Computed values

[r²SCAN] Al2CuNi3 [#65], (100) slab, 6.9-Å-thick slab: DOS within ~0.2 eV of EF = 0.662 states/eV per atom
[r²SCAN] Ta3Hf2Si4 [#14], (010) slab, 10.2-Å-thick slab (remark: doubtful: the average over energy may be far from the value at the Fermi level itself, and can even change the other way): DOS within ~0.2 eV of EF = 0.440 states/eV per atom
[PBEsol] Mn6V5Ge [#65], (010) slab, 12.0-Å-thick slab (remark: doubtful): DOS within ~0.2 eV of EF = 0.830 states/eV per atom, spin polarization around the Fermi energy = -12.85 %, max. atomic spin moment ms = 1.446 μ_B
[r²SCAN+rVV10] WFr2OCl5 [#107], (100) slab, 14.3-Å-thick slab: DOS within ~0.2 eV of EF = 0.510 states/eV per atom
[r²SCAN] NiFeCaAs2 [#119], (100) slab, 7.9-Å-thick slab (remark: not the ground state): DOS within ~0.2 eV of EF = 0.395 states/eV per atom, spin polarization around the Fermi energy = 38.55 %, max. atomic spin moment ms = 2.798 μ_B
[PBEsol] GaIn4Te3Se2 [#166], (11-20) slab, 8.4-Å-thick slab: DOS within ~0.2 eV of EF = 0.321 states/eV per atom
[r²SCAN] Y3C [#71], (010) slab, 5.0-Å-thick slab (remark: doubtful): DOS within ~0.2 eV of EF = 0.745 states/eV per atom
[PBEsol] AuFe2Zr3 [#123], (101) slab, 5.9-Å-thick slab: DOS within ~0.2 eV of EF = 1.035 states/eV per atom, spin polarization around the Fermi energy = 6.55 %
[PBEsol] Zr2S3 [#12], (010) slab, 21.4-Å-thick slab: DOS within ~0.2 eV of EF = 0.374 states/eV per atom
[HSEsol] IrRu2Sc3 [#164], (10-10) slab, 3.9-Å-thick slab: DOS within ~0.2 eV of EF = 0.420 states/eV per atom
[vdW-DF3-opt1] Ti8Nb [I4/mmm]: DOS within ~0.2 eV of EF = 1.685 states/eV per atom
[PBEsol] CdLi2Ge [#225], (110) slab, 6.7-Å-thick slab: DOS within ~0.2 eV of EF = 0.417 states/eV per atom
[HSE06] Ag4Cu, (0001) film, about 11 Å thick ({111} on the underlying cubic axes): DOS within ~0.2 eV of EF = 0.240 states/eV per atom
[r²SCAN] Al2CuNi [#225], (110) slab, 6.2-Å-thick slab: DOS within ~0.2 eV of EF = 0.386 states/eV per atom
[optPBE-vdW] Pd2Cu3Ga8 [Cmmm], (010) surface, 18.4 Å film (remark: doubtful): DOS within ~0.2 eV of EF = 0.296 states/eV per atom
[r²SCAN] NiCo [#164], (10-11) slab, 8.2-Å-thick slab: DOS within ~0.2 eV of EF = 1.004 states/eV per atom, spin polarization around the Fermi energy = -73.14 %, max. atomic spin moment ms = 2.068 μ_B